S-site vacancy in a freestanding trigonal-prismatic (2H) WS2 monolayer was studied in r²SCAN+rVV10 (remark: not checked against measurements), where its E_f (q = 0) vs. α-S equals 3.10 eV, its defect formation energy in the neutral charge state, W-rich limit equals 1.82 eV and its defect formation energy in the neutral charge state, S-rich limit equals 3.10 eV.